Q: What does DFT (LDA) give for wurtzite Al0.75Sc0.25N with O on 6.25% of the anion sites and compensating vacancies on 2.08% of the cation sites ((0001) film at -3% biaxial strain, one quasi-random Al35Sc12N45O3 cell, uniform polarization reversal through the layered hexagonal structure)?
A: The c-axis spontaneous polarization, half the polarization change on switching is 130.2 μC/cm².

Q: What does DFT-PBEsol give for wurtzite BeO (stress-free, uniform polarization reversal through the layered hexagonal structure)?
A: The c-axis spontaneous polarization, half the polarization change on switching is 123.8 μC/cm².

Task: estimate the r²SCAN+rVV10 result for wurtzite AlN co-doped with B (4.17% of cation sites) and Y (4.17% of cation sites) (stress-free, one quasi-random Al44B2Y2N48 cell, uniform polarization reversal through the layered hexagonal structure).
Answer: c-axis spontaneous polarization, half the polarization change on switching 134.2 μC/cm², average anion displacement relative to the cations 1.175 Å and effective anion charge averaged over the switching path -2.97 e

Q: What does DFT-PBEsol give for wurtzite ZnS containing 4.17 at.% magnesium relative to total cations (stress-free, one quasi-random Zn46Mg2S48 cell, uniform polarization reversal through the layered hexagonal structure)?
A: The c-axis spontaneous polarization, half the polarization change on switching is 64.0 μC/cm².